Simulation summary

Calculations on Lu₂S₃ (#166) with MGGAC yield an energy at which optical absorption first reaches 10 per micrometre of 3.596 eV, an optical reflectance for 589 nm light of 17.56 %, an index of refraction n for 589 nm light of 2.443, an optical constant k at λ = 589 nm of 0.000, an index of refraction n for 193 nm light of 2.104 and an optical constant k at λ = 193 nm of 1.344. With r2SCAN, we obtain for HfZrMo4O16 (C2) (+1% biaxial strain in the (001) plane) an energy at which optical absorption first reaches 10 per micrometre of 3.691 eV, an index of refraction n for 589 nm light of 2.411, an optical constant k at λ = 589 nm of 0.000 and an index of refraction n for 193 nm light of 2.071. Calculations on CdO₄Zn₃ (#166) ((0001) in-plane biaxial strain of +2%) with AK13 yield an energy at which optical absorption first reaches 10 per micrometre of 3.028 eV, an optical reflectance for 589 nm light of 16.00 %, an index of refraction n for 589 nm light of 2.332, an optical constant k at λ = 589 nm of 0.041, an index of refraction n for 193 nm light of 2.172 and an optical constant k at λ = 193 nm of 0.794. With HSE06, we obtain for As₃F₃In₂Sc₂ (#5) (constrained to the Sc₂In₂P₃F₃ lattice) an energy at which optical absorption first reaches 10 per micrometre of 1.806 eV, an optical reflectance for 589 nm light of 35.18 %, an index of refraction n for 589 nm light of 3.751, an optical constant k at λ = 589 nm of 0.759, an index of refraction n for 193 nm light of 1.435 and an optical constant k at λ = 193 nm of 1.609.